crystal	case	theory	total intrinsic atomic orbital charge on the outer waters [e]
[Ni(C10H8N2)(H2O)4]2+ cation in aqueous media	octahedral, triplet, ligand bound by 2 ring N; ligand, in any protonation state: 2,2′-bipyridine	ωB97M-V/SMD//B3LYP-D4 with 12 explicit outer waters	0.37
neutral complex [Ti(C4H3O5)(OH)(H2O)2] in water	octahedral, singlet, ligand bound by 1 alcohol O and 2 carboxyl O; ligand, in any protonation state: L-malate	ωB97M-V/SMD//B3LYP-D4 with 12 explicit outer waters	0.12
neutral complex [Hf(NH2O)(OH)3(H2O)2] in water	pentagonal bipyramidal, singlet, ligand bound by 1 O on N and 1 amine N; ligand, in any protonation state: hydroxylamine	ωB97M-V/SMD//B3LYP-D4 with 12 explicit outer waters	-0.19
[Fe(C2H3N3)(OH)(H2O)4]2+ cation in aqueous media	octahedral, sextet, ligand bound by 1 ring N, protonated at ring N; ligand, in any protonation state: 1,2,4-triazole	ωB97M-V/SMD//B3LYP-D4 with 12 explicit outer waters	0.61